Calculations on Ta2Nb3N5 in C2/m with GGA-PBEsol yield a density of electronic states g(E) within roughly 0.2 eV on either side of the Fermi level of 0.398 states/eV per atom.
With GGA-PBEsol, we obtain for intermetallic AuCuIn₂Sn₄ in P3̄m1 (-0.8% (101̄0) biaxial strain) a density of electronic states g(E) within roughly 0.2 eV on either side of the Fermi level of 0.364 states/eV per atom, a strain energy per atom of 0.590 meV atom⁻¹ and a mean in-plane normal stress in the tension-positive convention of -0.529 GPa.
With LDA (VWN), we obtain for intermetallic PdFe₅ in P6̄m2 (in the PdNi₅ lattice) a density of electronic states g(E) within roughly 0.2 eV on either side of the Fermi level of 1.765 states/eV per atom, a spin polarisation of the electronic states near the Fermi level of -24.81 % and a largest atomic spin magnetic moment of 2.534 Bohr magnetons.
Calculations on B2 PdIn (at a pressure of 2.5 GPa) with GGA-PBE yield a density of electronic states g(E) within roughly 0.2 eV on either side of the Fermi level of 0.378 states/eV per atom and a mean carrier speed at the Fermi energy of 9.787 10⁵ m/s.
Calculations on Hf₂CN in R3̄m (+1% (0001) biaxial strain) with GGA-PBE yield a density of electronic states g(E) within roughly 0.2 eV on either side of the Fermi level of 0.229 states/eV per atom.
With DFT-LDA, we obtain for the rhenium molybdenum oxide ReMoO₆ in P4/mmm (-2% (001) biaxial strain) a density of electronic states g(E) within roughly 0.2 eV on either side of the Fermi level of 0.146 states/eV per atom, a strain energy per atom of 25.31 meV atom⁻¹ and a mean in-plane normal stress in the tension-positive convention of -16.11 GPa.
Calculations on intermetallic CoTiAl in F4̄3m with r²SCAN yield a density of electronic states g(E) within roughly 0.2 eV on either side of the Fermi level of 1.049 states/eV per atom and a mean carrier speed at the Fermi energy of 3.442 10⁵ m/s.
With DFT-LDA, we obtain for the tin sulfide SnS₂ in P6₃/mmc (remark: doubtful) a density of electronic states g(E) within roughly 0.2 eV on either side of the Fermi level of 0.207 states/eV per atom.